Computed values

Formula & Symmetry & Case & Theory & Remark & Result \\
\hline
willemite-II Si3N4 & I-43d & +3.38% shear strain between [001] and [110] & r2SCAN+D4 & doubtful & directionally averaged hole effective mass (harmonic mean) 1.231 m_0 \\
PtSnS$_4$ & P2/m & - & PBE+D3(BJ) & - & directionally averaged hole effective mass (harmonic mean) 0.503 m_0; Voigt–Reuss–Hill shear modulus 30.30 GPa; polycrystalline Young's modulus (Hill) 74.34 GPa; Voigt-Reuss-Hill Poisson ratio ν$_{VRH}$ 0.227 \\
ordered Ga$_{0.5}$Al$_{0.5}$Sb & Cm & uniaxially strained by +1.6% along [001], zero transverse strain & r2SCAN+rVV10 & - & directionally averaged hole effective mass (harmonic mean) 0.163 m_0 \\
AuNa$_5$O$_2$S & P4/mmm & (001) biaxial strain, ε = -1.6% & DFT-PBE & - & directionally averaged hole effective mass (harmonic mean) 1.481 m_0; energy relative to the unstrained structure 2.554 meV/atom; avg. in-plane stress (+ = tension) -1.183 GPa \\